Na2VO3 (space group Pnma) by r2SCAN+U => mass density 3.30 g/cc, energy relative to competing phases 31 meV per atom
Ti₂Pd₂Cu (space group Cmcm) by r²SCAN => mass density 8.27 g/cc, energy relative to competing phases 53 meV per atom, cohesive energy per atom 4.74 eV per atom, DOS(E_F) 0.77 per eV per atom
Ca8Zn3CoSi8O28 (space group P-4) by r2SCAN+U => mass density 3.40 g/cc, energy relative to competing phases 9 meV per atom
LiCu2 (space group Immm) by r²SCAN => mass density 6.26 g/cc, energy relative to competing phases 36 meV per atom, cohesive energy per atom 3.12 eV per atom, DOS(E_F) 0.29 per eV per atom
Hf₄CoAg (space group P4/mmm) by r²SCAN => mass density 12.74 g/cc, energy relative to competing phases 22 meV per atom, cohesive energy per atom 5.68 eV per atom, DOS(E_F) 0.54 per eV per atom
BiFeO₄ (space group I4₁md) by r2SCAN+U => mass density 7.49 g/cc, energy relative to competing phases 43 meV per atom
Ti2TaMo2 (space group R-3m) by r²SCAN => mass density 9.48 g/cc, energy relative to competing phases -5 meV per atom, cohesive energy per atom 5.85 eV per atom, DOS(E_F) 1.10 per eV per atom
FeNi₅P (space group P4/mmm) by r²SCAN => mass density 8.05 g/cc, energy relative to competing phases 10 meV per atom, cohesive energy per atom 4.77 eV per atom, DOS(E_F) 0.24 per eV per atom
FeCo₂B (space group Pnma) by r²SCAN => mass density 8.05 g/cc, energy relative to competing phases 74 meV per atom, cohesive energy per atom 5.26 eV per atom, DOS(E_F) 0.59 per eV per atom
Ti₃CS (space group Cmcm) by r²SCAN => mass density 4.83 g/cc, energy relative to competing phases -5 meV per atom, cohesive energy per atom 6.09 eV per atom, DOS(E_F) 0.43 per eV per atom
ordered CdSn₀.₅Si₀.₅P₂ (space group I-4) by r2SCAN+rVV10 => mass density 4.46 g/cc, energy relative to competing phases 3 meV per atom, cohesive energy per atom 3.36 eV per atom
BaCd (space group Pm-3m) by r²SCAN => mass density 5.45 g/cc, energy relative to competing phases -24 meV per atom, cohesive energy per atom 1.90 eV per atom, DOS(E_F) 0.71 per eV per atom
Mg₂GaPN₄ (space group Pmn2₁) by r2SCAN+rVV10 => mass density 3.90 g/cc, energy relative to competing phases 35 meV per atom, cohesive energy per atom 4.70 eV per atom
Ba₂Sb₂O₇ (space group Imma) by r2SCAN+rVV10 => mass density 6.48 g/cc, energy relative to competing phases 2 meV per atom, cohesive energy per atom 5.04 eV per atom
CaCr2Se4 (space group P2/m) by r²SCAN => mass density 4.77 g/cc, energy relative to competing phases 32 meV per atom, cohesive energy per atom 3.97 eV per atom
phospham (PN₂H) (space group P2₁2₁2₁) by r²SCAN => mass density 2.57 g/cc, energy relative to competing phases -52 meV per atom, cohesive energy per atom 4.30 eV per atom
Zr₂NiAl₃ (space group R-3m) by GGA-PBEsol => mass density 5.48 g/cc, energy relative to competing phases 18 meV per atom, DOS(E_F) 1.02 per eV per atom
LaNiAs₂ (space group I-4m2) by r2SCAN+rVV10 => mass density 7.11 g/cc, energy relative to competing phases 40 meV per atom, cohesive energy per atom 4.86 eV per atom, DOS(E_F) 0.40 per eV per atom
Bi4MnFe3O12 (space group P1) by r2SCAN+U => mass density 7.73 g/cc, energy relative to competing phases 24 meV per atom
In2Te2Se (space group Cc) by r2SCAN+rVV10 => mass density 5.52 g/cc, energy relative to competing phases 11 meV per atom, cohesive energy per atom 3.09 eV per atom
BiAl(BO₃)₂ (space group R-3) by r²SCAN => mass density 5.76 g/cc, energy relative to competing phases 3 meV per atom, cohesive energy per atom 6.01 eV per atom
BaCaCoN₂ (space group C2/m) by r²SCAN => mass density 4.59 g/cc, energy relative to competing phases 46 meV per atom, cohesive energy per atom 4.34 eV per atom
KCu₂Cl₃ (space group Immm) by r2SCAN+rVV10 => mass density 3.55 g/cc, cohesive energy per atom 3.31 eV per atom
HfVGe (space group I4/mmm) by r²SCAN => mass density 10.06 g/cc, energy relative to competing phases -71 meV per atom, cohesive energy per atom 5.66 eV per atom, DOS(E_F) 0.33 per eV per atom